DFT results

PbMnBr6 (P-31m, trigonal); r²SCAN+U+rVV10; atomic volume 33.2 Å3/atom
Sc3Zr3RuBi2 (P-62m, hexagonal), 99Ru Mössbauer effect; r²SCAN; Ru isomer shift δ (vs. Ru metal) 0.35 mm/s; ruthenium nuclear quadrupole coupling e²Qq 1.13 mm/s; Vzz(Ru) 14.6 ×10²¹ V/m²; quadrupole asymmetry parameter for ruthenium 0.00
Pd5AuIn3 (P63/mcm, hexagonal); r²SCAN; hyperbolic spectral bandwidth Δ(ħω) 0.00 eV; ⟨ε2^inter⟩ (800–2500 nm) 36
La8RhCu2 (C2/m, monoclinic); r²SCAN; reflectance at 450 nm 56 %; reflectance at 550 nm 64 %; reflectance at 633 nm 65 %; reflectance at 650 nm 65 %
Cs2NbF7 (C2/c); r²SCAN; VB1–VB2 splitting 0.00 eV
Zr2NiAl3 (P63/mmc); r²SCAN; ε′(633 nm) 3.1; absorptive part ε2 of the complex permittivity for 633 nm light 22
PtGaAl (F-43m, cubic); r²SCAN; per-atom electron population of the occupied Al(3p) states 1.9; centroid of the occupied Al 3p PDOS (EF = 0) -4.13 eV
Nb7B6C3 (Cmmm, orthorhombic); r²SCAN; shear modulus G 214 GPa; Young's modulus E 517 GPa; Poisson's ratio (μ) 0.21; calculated density 7.39 g cm⁻³; bulk modulus 296 GPa; A^U 0.10